DFT results

Au substituting for Ag in RbK2Ag3Sb2 (R-3m) (1 in 12) was studied in PET-OMat-S (machine-learned potential), where its ΔE$_{sub}$ equals -0.39 eV. S substituting for Se in Ni3In2Se2 (R-3m) (1 in 8) was studied in r2SCAN+SOC, where its ΔE$_{sub}$ equals -0.47 eV. Within BEEF-vdW, Hg on the Al site (site 5 of 5) in Co-Pt-Ni-Al compound CoPtNi$_{3}$Al$_{5}$ (No. 99) (1 in every 20 substituted) (remark: doubtful: it includes the strain energy of another functional's geometry) is found to have a ΔE$_{sub}$ of 2.54 eV. Within r2SCAN, Cl on the Te site (next to 2 Hg and 2 Zn) in Hg$_{2}$Zn$_{2}$SeTe$_{3}$ (No. 115) (1 in every 12 substituted) is found to have a ΔE$_{sub}$ of -0.01 eV. Se substituting for Te in LuAgTe2 (P-3m1) (1 in 18) was studied in HSE06, where its ΔE$_{sub}$ equals -0.56 eV. Within r2SCAN+rVV10, C on the N site (site 5 of 6) in zinc aluminum zirconium nitride (Zn$_{3}$Al$_{2}$Zr$_{3}$N$_{8}$) (No. 8) (1 in every 16 substituted) is found to have a ΔE$_{sub}$ of 3.65 eV. Br on the P site in wurtzite gallium phosphide (No. 186) (1 in every 18 substituted) was studied in r2SCAN+SOC (remark: doubtful: it includes the strain energy of another functional's geometry), where its ΔE$_{sub}$ equals 2.63 eV. Within PBEsol, Nb substituting for Pt in fluorite-type PtSn2 (Fm-3m) (1 in 8) (remark: doubtful) is found to have a ΔE$_{sub}$ of 2.41 eV.